Calculated properties

compound & space group & system & method & remark & result & measured \\
\hline
Zn7P10 & Fdd2 & Zn vacancy, site 16b at 0.11 0.29 0.67 & r2SCAN with HSE06 band edges & further charges may be stable & E(−1/−2) - E_VBM 0.90 eV; E_CBM - E(−1/−2) 1.21 eV & - \\
TeO2 & Fdd2 & interstitial H & HSE06 & - & E(+1/−1) - E_VBM 3.03 eV; E_CBM - E(+1/−1) 1.37 eV & - \\
3C-silicon carbide & F-43m & Sc_{Si} center & HSE06 & further charges may be stable & E(0/−1) - E_VBM 0.59 eV; E_CBM - E(0/−1) 1.64 eV & SiC (6H, P63mc): defect level above the valence band = 0.55 eV (for Sc, acceptor, thermal ionisation energy, one of two values, Hall or admittance spectroscopy), defect level above the valence band = 0.24 eV (for Sc, acceptor, first of two levels, thermal ionisation energy) \\
alpha-quartz SiO2 & P3221 & Mg on Si's site next to a vacancy of O & PBE0 & - & E(+1/0) - E_VBM 1.71 eV; E(0/−1) - E_VBM 5.34 eV; E(−1/−2) - E_VBM 5.67 eV & - \\
Zn2Sn2As3N & C2 & O_{As} center, Wyckoff site 2a, x = 0, y = 0.73, z = 0 & HSE06 & - & E(+1/0) - E_VBM 0.28 eV; E_CBM - E(+1/0) 0.00 eV & - \\
monoclinic zirconium dioxide & P21/c & C_{O}-Nb_{Zr} pair & r2SCAN & the host may rearrange around C_O–Nb_Zr(+5); C_O–Nb_Zr(+5) may not be converged & E(+5/+3) - E_VBM 1.65 eV & - \\
La2Zr2O7 & C2/m & Zr on La's site & r2SCAN with HSE06 band edges & further charges may be stable & E(+1/0) - E_VBM 4.85 eV; E_CBM - E(+1/0) 0.79 eV & - \\
wurtzite aluminum nitride & - & Co_{i} center & DD-RSH-CAM & further charges may be stable & E(+2/+1) - E_VBM 2.88 eV; E_CBM - E(+2/+1) 3.59 eV; E(+1/−2) - E_VBM 6.31 eV; E_CBM - E(+1/−2) 0.16 eV & - \\